Calculated properties

orthorhombic Bi3 Nb1 O7 in C222_1, #20, under biaxial strain of +2.4% in the (010) plane, other dimensions fixed by TM → conduction-band effective mass 0.58 m0
tetragonal C1 Se2 in P4_2/mnm, #136, 3 GPa by rVV10 → conduction-band effective mass 0.58 m0